First-principles data

Crystal & Space group & Case & Theory & Remark & ΔE$_{sub}$ [eV] \\
\hline
Bi$_3$O$_7$Ta & C222$_1$ & W$_\text{Ta}$, 1 of 4 replaced & r2SCAN+D3(BJ) & doubtful: it includes the strain energy of another functional's geometry & 3.58 \\
Bi$_3$Y$_4$ & I$\bar{4}$3d & Sb$_\text{Bi}$, 1 of 12 replaced & r2SCAN+rVV10+SOC & doubtful: it includes the strain energy of another functional's geometry & -0.69 \\
Ag$_3$Al$_2$La & P6/mmm & In$_\text{Al}$, 1 of 12 replaced & r²SCAN & - & 0.19 \\
Al$_2$As$_6$In$_5$P & Imm2 & Sn$_\text{In}$ (site 2 of 5), 1 of 10 replaced & LDA & doubtful: it includes the strain energy of another functional's geometry & 0.97 \\
C$_2$HfW$_2$ & R$\bar{3}$m & P$_\text{C}$, 1 of 14 replaced & MACE-MPA-0 (machine-learned potential) & - & 0.88 \\
LaRh2Zn5 & Immm & Ag substituting for Zn (9-fold site), 1 in 20 & HSE06 & - & 0.56 \\
In$_2$SbSe & P4/mmm & Bi$_\text{In}$ (next to 2 Sb and 4 Se), 1 of 16 replaced & r²SCAN & doubtful & 0.57 \\
beta-GaSe & P6$_3$/mmc & Nb$_\text{Ga}$, 1 of 16 replaced & r2SCAN+D3(BJ) & - & 2.00 \\
HfO$_3$Pb & P$\bar{1}$ & F$_\text{O}$ (next to 3 Hf), 1 of 18 replaced & PBEsol & doubtful: it relaxed to a cell whose proportions differ from the given one's by over 8% & 0.88 \\
Ag$_2$Au$_{10}$Ca & P$\bar{1}$ & Mg$_\text{Ag}$, 1 of 4 replaced & GAM & doubtful: it includes the strain energy of another functional's geometry & -0.65 \\
AlBiO$_3$ & P4mm & Hg$_\text{Al}$, 1 of 8 replaced & GAM & doubtful: it includes the strain energy of another functional's geometry & 7.13 \\
Al$_5$Ga$_2$P$_7$ & R3m & As$_\text{P}$ (site 5 of 7), 1 of 21 replaced & r²SCAN & - & 0.27 \\